Calculated properties

Compound; System; Functional; Remark; Result
amorphous InGaZnO4; "In atom (with a share of the trapped electrons; neighbours O at 2.14, 2.18, 2.30 and 2.32 Å; nearest metal Ga at 2.61 Å; 1.52 Å from the defect) at an O vacancy holding one H (charge -1; as H on metal; the missing O was bonded to 1 In, 1 Ga and 1 Zn; nearest metals In at 1.5 Å, Ga at 1.6 Å, Ga at 2.6 Å, Ga at 3.5 Å and Ga at 3.6 Å)"; HSE06 on r2SCAN geometries; "such values missed their lab check, which had only other elements; a learned potential made the glass; the structure isn't a minimum in HSE06; metals trap two of the electrons, and in HSE06 such forms are almost never as stable as charge +1"; "C_Q(¹¹⁵In) -292 MHz; quadrupolar asymmetry 0.53"
a-In-Zn-O (cation ratio In:Zn = 1:1); "In atom (bonded to 5 O; 2.91 Å from the defect) at an O vacancy holding two H (charge 0; as two H on metals; the missing O was bonded to 3 In and 1 Zn; nearest metals Zn at 1.9 Å, In at 2.1 Å, In at 2.2 Å, In at 2.7 Å and Zn at 3.2 Å)"; HSE06 on r2SCAN geometries; "such values missed their lab check, which had only other elements; a learned potential made the glass"; C_Q(¹¹⁵In) 220 MHz